Compound & Space group & Case & Method & Remark & Result \\
\hline
AlPtLi2 & No. 216 & (110) slab, t_film = 10.6 Å & HSE & - & DOS near EF (about ±0.2 eV) 0.290 states/eV per atom \\
Ir3V2Mg & No. 123 & - & HISS & - & DOS near EF (about ±0.2 eV) 0.538 states/eV per atom \\
W3V2Ti2 & No. 166 & - & HSE & - & DOS near EF (about ±0.2 eV) 0.992 states/eV per atom \\
Zn3CuAu2Sc3 & No. 189 & (10-10) slab, t_film = 6.1 Å & vdW-DF & - & DOS near EF (about ±0.2 eV) 0.961 states/eV per atom \\
IrZr2P & No. 11 & (001) slab, t_film = 7.1 Å & r2SCAN+SOC & - & DOS near EF (about ±0.2 eV) 0.456 states/eV per atom \\
ZnNiRhTa & No. 119 & (100) slab, t_film = 3.9 Å & GGA-PBEsol & - & DOS near EF (about ±0.2 eV) 0.625 states/eV per atom \\
Zn6RuCa2 & No. 164 & - & HSE & - & DOS near EF (about ±0.2 eV) 0.344 states/eV per atom \\
Bi2La3Te & No. 164 & (11-20) slab, t_film = 9.2 Å & r²SCAN & - & DOS near EF (about ±0.2 eV) 0.482 states/eV per atom \\
AlTi2 & No. 194 & (10-10) slab, t_film = 7.8 Å & GGA-PBEsol & - & DOS near EF (about ±0.2 eV) 1.711 states/eV per atom \\
PtNp & No. 63 & (010) slab, t_film = 20.6 Å & r²SCAN & doubtful: the cells may be in different spin or electronic states, so their differences needn't come from the stated change & DOS near EF (about ±0.2 eV) 1.484 states/eV per atom; DOS spin polarization near EF 62.95 %; largest single-site spin moment (m_max) 3.934 Bohr magnetons \\
WP2 & No. 36 & (100) slab, t_film = 9.5 Å & rev-vdW-DF2 & - & DOS near EF (about ±0.2 eV) 0.605 states/eV per atom \\
Pd5Ag7 & C2/m & (100) surface, 19.3 Å film & optPBE-vdW & - & DOS near EF (about ±0.2 eV) 0.399 states/eV per atom \\
LaGa2Si2 & P-3m1 & (10-11) surface, 13.0 Å film & GGA-PBEsol & - & DOS near EF (about ±0.2 eV) 0.316 states/eV per atom \\
Y4CS3 & No. 139 & (100) slab, t_film = 13.4 Å & r²SCAN & - & DOS near EF (about ±0.2 eV) 0.351 states/eV per atom \\
Ru2CaGeAs & No. 107 & (100) slab, t_film = 6.3 Å & r2SCAN+rVV10 & - & DOS near EF (about ±0.2 eV) 0.683 states/eV per atom \\
TiTa3C4 & No. 166 & - & r²SCAN & - & DOS near EF (about ±0.2 eV) 0.287 states/eV per atom \\
Rh2NbCa & - & (110) film, with a thickness of about 9 Å, orientation given in the ordered crystal's own axes & HSE & - & DOS near EF (about ±0.2 eV) 0.550 states/eV per atom \\
GdPd2In & Fm-3m & (110) surface, 4.8 Å film & GGA-PBEsol & doubtful & DOS near EF (about ±0.2 eV) 1.059 states/eV per atom \\
W5Mo & C2/m & (110) surface, 12.0 Å film & optB88-vdW & - & DOS near EF (about ±0.2 eV) 0.741 states/eV per atom \\
Ni2SnSb & Pmmn & - & LDA & - & DOS near EF (about ±0.2 eV) 0.526 states/eV per atom \\
La3NTeSe & No. 11 & (110) slab, t_film = 11.4 Å & HSE & - & DOS near EF (about ±0.2 eV) 0.433 states/eV per atom \\
In3Te & No. 62 & (001) slab, t_film = 9.7 Å & LDA & doubtful & DOS near EF (about ±0.2 eV) 0.399 states/eV per atom \\
Zr4AgZn & P4/mmm & (110) surface, 4.6 Å film & HISS+SOC & - & DOS near EF (about ±0.2 eV) 1.009 states/eV per atom \\
CuY2Se & No. 63 & (100) slab, t_film = 11.6 Å & r2SCAN+D3(BJ) & - & DOS near EF (about ±0.2 eV) 0.684 states/eV per atom \\